Simulation summary

r2SCAN+rVV10 gives 6L MoS2 with AbA/CaC/BcB/CaC/AbA/BcB stacking (sites lettered from the bottom, anions in capitals) (remark: not checked against measurements) a fraction of the VBM state localized on layer 6 from the bottom of 13 %, a CBM energy at the K point referenced to the top-surface vacuum level of -4.555 eV, a wavefunction weight on layer 1 from the bottom at the conduction band edge E_c of 0.00 %, a wavefunction weight on layer 2 from the bottom at the conduction band edge E_c of 0.00 %, a wavefunction weight on layer 3 from the bottom at the conduction band edge E_c of 100 % and a wavefunction weight on layer 4 from the bottom at the conduction band edge E_c of 0.00 %. r2SCAN+rVV10 predicts that a 6-layer stack of WSe2 in AbA BcB AbA BcB CaC AbA stacking (sites lettered from the bottom, anions in capitals) (remark: not checked against measurements) has a fraction of the VBM state localized on layer 6 from the bottom of 14 %, a vacuum-aligned CBM at fractional position 0.56 along Γ→K (top-side vacuum reference) of -3.932 eV, a wavefunction weight on layer 1 from the bottom at the conduction band edge E_c of 9 %, a wavefunction weight on layer 2 from the bottom at the conduction band edge E_c of 22 %, a wavefunction weight on layer 3 from the bottom at the conduction band edge E_c of 37 % and a wavefunction weight on layer 4 from the bottom at the conduction band edge E_c of 23 %.